| formula | symmetry | system | method | remark | result | experimental value |
|---|---|---|---|---|---|---|
| monoclinic ordered Hf0.5Ti0.5Ge2 | No. 12 | - | PET-OMat-S (machine-learned potential) | - | shear modulus (Hill average) 58.50 GPa; Young's modulus (Hill average) 147.7 GPa; Poisson's ratio (Hill average) 0.263; longitudinal speed of sound in a polycrystal 4.686 km/s; transverse speed of sound in a polycrystal 2.658 km/s; elastic Debye temperature 340.4 K | - |
| tetragonal CrAu6In | No. 123 | iron replacing chromium (Fe_Cr), 1 out of 4 | r2SCAN+rVV10 | not the ground state; doubtful: the run may have ended in a false, metastable or unconverged electronic or spin state | density of states within about 0.4 eV of the Fermi level 0.391 states/eV per atom; spin polarisation near the Fermi level -4.73 % | - |
| tetragonal MgHf2Ir3(1 1 0) surface | No. 123 | 8.9 Å thick layer | MACE-MPA-0 (machine-learned potential) | - | surface energy 1.47 J/m2 | - |
| kesterite Cu2ZnSnSe4 | I-4 | - | HISS | - | theoretical widest gap near the Fermi level 1.189 eV; theoretical gap between filled and empty levels 1.189 eV | band gap 1.04 eV |
| double perovskite LiLa2NbO6(0 1 0) surface | - | 8.6 Å thick layer | hybrid DFT (HSE06) | - | ionization energy 6.32 eV | - |
| triclinic Au5Ga2Sn2 | No. 2 | - | hybrid DFT (HSE06) | - | volume 20.2 Å³/atom | - |
| monoclinic Ga6P5Sb(0 1 0) surface | No. 8 | 5.9 Å thick layer | DFT (r2SCAN) | - | surface energy 0.97 J/m2 | - |
| trigonal HgGaTeI | No. 156 | - | rVV10 | - | bulk modulus 24 GPa | - |